{"formula": "intermetallic V3Rh", "sg": "Pm-3n", "xc": "r²SCAN", "plasma frequency [eV]": 3.81, "rms Fermi velocity [×10⁵ m/s]": 3.96, "resistivity times mean free path [×10⁻¹⁶ Ω m²]": 13.8}
{"formula": "Ni4GeSi3", "sg": "Pm", "xc": "r²SCAN", "plasma frequency [eV]": 5.40, "rms Fermi velocity [×10⁵ m/s]": 7.32, "resistivity times mean free path [×10⁻¹⁶ Ω m²]": 12.8, "lowest plasma frequency [eV]": 5.10, "highest plasma frequency [eV]": 5.65, "resistivity times mean free path along best axis [×10⁻¹⁶ Ω m²]": 10.9}
{"formula": "AcRuSiH", "sg": "P4/nmm", "xc": "r²SCAN", "plasma frequency [eV]": 2.50, "rms Fermi velocity [×10⁵ m/s]": 4.14, "resistivity times mean free path [×10⁻¹⁶ Ω m²]": 34.4, "lowest plasma frequency [eV]": 2.32, "highest plasma frequency [eV]": 2.84, "resistivity times mean free path along best axis [×10⁻¹⁶ Ω m²]": 28.4}
{"formula": "NbRhP (niobium rhodium phosphide)", "sg": "P-62m", "xc": "r²SCAN", "plasma frequency [eV]": 2.27, "rms Fermi velocity [×10⁵ m/s]": 2.53, "resistivity times mean free path [×10⁻¹⁶ Ω m²]": 26.5, "lowest plasma frequency [eV]": 2.15, "highest plasma frequency [eV]": 2.50, "resistivity times mean free path along best axis [×10⁻¹⁶ Ω m²]": 23.7}
{"formula": "V6Mo5Sb (vanadium molybdenum antimonide)", "sg": "Immm", "xc": "r²SCAN", "plasma frequency [eV]": 3.13, "rms Fermi velocity [×10⁵ m/s]": 3.03, "resistivity times mean free path [×10⁻¹⁶ Ω m²]": 16.9, "lowest plasma frequency [eV]": 2.93, "highest plasma frequency [eV]": 3.36, "resistivity times mean free path along best axis [×10⁻¹⁶ Ω m²]": 14.7}
{"formula": "intermetallic La2RhAg", "sg": "R-3m", "xc": "r²SCAN", "plasma frequency [eV]": 2.95, "rms Fermi velocity [×10⁵ m/s]": 4.99, "resistivity times mean free path [×10⁻¹⁶ Ω m²]": 29.8, "lowest plasma frequency [eV]": 2.66, "highest plasma frequency [eV]": 3.45, "resistivity times mean free path along best axis [×10⁻¹⁶ Ω m²]": 22.1}
{"formula": "intermetallic Hf3Cu2Al3", "sg": "Cmcm", "xc": "r²SCAN", "plasma frequency [eV]": 3.18, "rms Fermi velocity [×10⁵ m/s]": 3.24, "resistivity times mean free path [×10⁻¹⁶ Ω m²]": 17.0, "lowest plasma frequency [eV]": 2.95, "highest plasma frequency [eV]": 3.32, "resistivity times mean free path along best axis [×10⁻¹⁶ Ω m²]": 15.3}
{"formula": "Ta3MoFe2", "sg": "P4/mmm", "xc": "r²SCAN", "plasma frequency [eV]": 3.52, "rms Fermi velocity [×10⁵ m/s]": 3.41, "resistivity times mean free path [×10⁻¹⁶ Ω m²]": 15.1, "lowest plasma frequency [eV]": 2.40, "highest plasma frequency [eV]": 3.97, "resistivity times mean free path along best axis [×10⁻¹⁶ Ω m²]": 11.6}
{"formula": "intermetallic Sc2NiIr", "sg": "Fm-3m", "xc": "r²SCAN", "plasma frequency [eV]": 5.72, "rms Fermi velocity [×10⁵ m/s]": 6.14, "resistivity times mean free path [×10⁻¹⁶ Ω m²]": 9.54}
{"formula": "Ni2Zn2Al", "sg": "Imma", "xc": "r²SCAN", "plasma frequency [eV]": 4.83, "rms Fermi velocity [×10⁵ m/s]": 5.48, "resistivity times mean free path [×10⁻¹⁶ Ω m²]": 13.1, "lowest plasma frequency [eV]": 3.52, "highest plasma frequency [eV]": 6.10, "resistivity times mean free path along best axis [×10⁻¹⁶ Ω m²]": 9.31}
{"formula": "intermetallic YTa2Fe9", "sg": "R-3m", "xc": "r²SCAN", "plasma frequency [eV]": 2.78, "rms Fermi velocity [×10⁵ m/s]": 2.92, "resistivity times mean free path [×10⁻¹⁶ Ω m²]": 20.2, "lowest plasma frequency [eV]": 2.20, "highest plasma frequency [eV]": 3.03, "resistivity times mean free path along best axis [×10⁻¹⁶ Ω m²]": 17.4}
{"formula": "intermetallic TiPd6Al5", "sg": "Immm", "xc": "r²SCAN", "plasma frequency [eV]": 4.04, "rms Fermi velocity [×10⁵ m/s]": 4.44, "resistivity times mean free path [×10⁻¹⁶ Ω m²]": 14.1, "lowest plasma frequency [eV]": 3.10, "highest plasma frequency [eV]": 4.57, "resistivity times mean free path along best axis [×10⁻¹⁶ Ω m²]": 11.0}
{"formula": "intermetallic LaAgSn", "sg": "Pnma", "xc": "r²SCAN", "plasma frequency [eV]": 1.57, "rms Fermi velocity [×10⁵ m/s]": 3.09, "resistivity times mean free path [×10⁻¹⁶ Ω m²]": 66.9, "lowest plasma frequency [eV]": 1.26, "highest plasma frequency [eV]": 1.72, "resistivity times mean free path along best axis [×10⁻¹⁶ Ω m²]": 56.6}
{"formula": "Fe2Ir6Zn", "sg": "P42/mnm", "xc": "r²SCAN", "plasma frequency [eV]": 3.00, "rms Fermi velocity [×10⁵ m/s]": 2.37, "resistivity times mean free path [×10⁻¹⁶ Ω m²]": 14.3, "lowest plasma frequency [eV]": 2.75, "highest plasma frequency [eV]": 3.45, "resistivity times mean free path along best axis [×10⁻¹⁶ Ω m²]": 10.9}
{"formula": "intermetallic Mg3Pd3Ga8", "sg": "Immm", "xc": "r²SCAN", "plasma frequency [eV]": 5.07, "rms Fermi velocity [×10⁵ m/s]": 7.82, "resistivity times mean free path [×10⁻¹⁶ Ω m²]": 15.6, "lowest plasma frequency [eV]": 4.10, "highest plasma frequency [eV]": 5.71, "resistivity times mean free path along best axis [×10⁻¹⁶ Ω m²]": 12.3}
{"formula": "Ca2CoPtO6 (calcium cobalt platinum oxide)", "sg": "P-1", "xc": "r2SCAN+U", "plasma frequency [eV]": 1.05, "rms Fermi velocity [×10⁵ m/s]": 0.95, "resistivity times mean free path [×10⁻¹⁶ Ω m²]": 46.6, "lowest plasma frequency [eV]": 0.64, "highest plasma frequency [eV]": 1.31, "resistivity times mean free path along best axis [×10⁻¹⁶ Ω m²]": 31.0}